We ran LDA on orthorhombic GeNi (space group Pnma) (+4.5% [010]/[001] shear strain) and found that its mean distance to the nearest neighbour is 2.303 Å, its shortest distance from Ni to its first shell of neighbours is 2.303 Å and its longest distance from Ni to its first shell of neighbours is 2.845 Å.

When CoNiSi (space group F-43m) (with the lattice vectors of PtNiSi) is calculated with PBEsol, the mean distance to the nearest neighbour is 2.401 Å and the mean distance from the Co site to its 4 nearest neighbours is 2.401 Å.

When ordered SnPtS3.5Se0.5 (space group Cm) (uniaxial strain ∥ [100]: +3%, transverse dimensions constant) is calculated with r2SCAN+D3(BJ), the mean distance to the nearest neighbour is 2.458 Å, the shortest distance from Pt to its first shell of neighbours is 2.390 Å and the longest distance from Pt to its first shell of neighbours is 2.497 Å.

When CdTe3Zn2 (space group I-4m2) (+1.5% [001]/[110] shear strain) is calculated with PBEsol, the mean distance to the nearest neighbour is 2.661 Å, the shortest distance from Zn to its first shell of neighbours is 2.635 Å and the longest distance from Zn to its first shell of neighbours is 2.649 Å.

When a sheet of CoCrS2Br2 (-1.6% biaxial strain in its plane) is calculated with PBEsol, the mean distance to the nearest neighbour is 2.307 Å, the height between the outermost atoms is 5.575 Å, the shortest distance from Co to its first shell of neighbours is 2.207 Å and the longest distance from Co to its first shell of neighbours is 2.377 Å.

We ran PBEsol on Cd2SeTe (space group P-4m2) (-2.4% biaxial strain in the (001) plane, other dimensions held) and found that its mean distance to the nearest neighbour is 2.651 Å, its shortest distance from Se to its first shell of neighbours is 2.619 Å and its longest distance from Se to its first shell of neighbours is 2.619 Å.

We ran PBE on Co3InS2Sn (space group R-3m) (+0.75% [11-20]/[0001] shear strain) and found that its mean distance to the nearest neighbour is 2.315 Å, its shortest distance from S to its first shell of neighbours is 2.163 Å and its longest distance from S to its first shell of neighbours is 2.168 Å.

We ran PBEsol on Al3CuIr (space group P3m1) (with the lattice vectors of NiCuAl3) and found that its mean distance to the nearest neighbour is 2.406 Å and its mean distance from the Ir site to its 11 nearest neighbours is 2.554 Å.

When an ultrathin sheet of Sc2SeTe2 is calculated with PBEsol, the mean distance to the nearest neighbour is 2.762 Å, the height between the outermost atoms is 6.637 Å, the lattice constant a is 4.001 Å and the mean distance from the Sc site to its 6 nearest neighbours is 2.854 Å.

When C2N3Zr5 (space group R-3m) (+1.5% [11-20]/[1-100] shear strain) is calculated with PBEsol, the mean distance to the nearest neighbour is 2.277 Å, the shortest distance from C to its first shell of neighbours is 2.267 Å and the longest distance from C to its first shell of neighbours is 2.344 Å.

We ran PBEsol on Ba3O9Ti2Zr (space group Cmm2) (under biaxial strain of +1.6% in the (100) plane, other dimensions fixed) and found that its mean distance to the nearest neighbour is 2.124 Å, its shortest distance from Ba to its first shell of neighbours is 2.818 Å and its longest distance from Ba to its first shell of neighbours is 3.032 Å.

When LuGaO3 (space group P63/mmc) (+2.25% shear strain between [0001] and [11-20]) is calculated with PBE, the mean distance to the nearest neighbour is 2.009 Å, the shortest distance from O to its first shell of neighbours is 1.931 Å and the longest distance from O to its first shell of neighbours is 2.010 Å.